{"formula": "HfO2/SiO2 on Si0.75Ge0.25(001) strained to Si", "case": "added Al atom (bonded to 1 O at 1.69 Å and 2 Ge at 2.36 to 2.38 Å; 0.7 Å into the Si0.75Ge0.25 from the Si0.75Ge0.25/SiO2 interface at the channel's lower face) at a Si dangling bond (backed by two Ge and one O) with Al in place of the Si (charge 0; 0.7 Å into the Si0.75Ge0.25 from the Si0.75Ge0.25/SiO2 interface at the channel's lower face) in a stack", "xc": "DFT-HSE06", "remark": "one small model of the interface; the alloy is an ordered stand-in", "intrinsic-atomic-orbital (IAO) charge of Al (ground state) [e]": 0.77}
{"formula": "a-Al₂O₃/bixbyite In₂O₃(001)", "case": "Al atom (bonded to 1 F at 1.73 Å and 4 O at 1.80 to 1.96 Å; bonded to the added F; 1.7 Å into the amorphous Al2O3 from the interface) at an O vacancy with added F (charge +1; 1.4 Å into the amorphous Al2O3 from the interface) in a stack", "xc": "DFT-HSE06", "remark": "one small model of the interface", "intrinsic-atomic-orbital (IAO) charge of Al (ground state) [e]": 1.36}